Simulation summary

1. α-Al2O3 (0001) (hydroxylated, bridging OH: 15.3 nm⁻²), C atom (in a molecule with no bond to the surface; bonded to 3 H and N; one of 4 alike) of intact adsorbed Hf(NEtMe)4, adsorbate coverage of 0.73 per nm²: r2SCAN+rVV10 shortest bond length C-H 1.09 Å, longest bond length C-H 1.10 Å, bond length C-N 1.46 Å, height above the adsorbate-free surface's top heavy atom 3.0 Å